Pb2ZrSnO6 (R3m), at 7.5 GPa
functional: PBEsol
enthalpy relative to the Fm-3m structure: -18.05 meV/atom

Fe3Al (triiron aluminide) (#194), at p = 12 GPa
functional: MACE-MPA-0 (machine-learned potential)
enthalpy relative to the Fm-3m structure: 24.07 meV/atom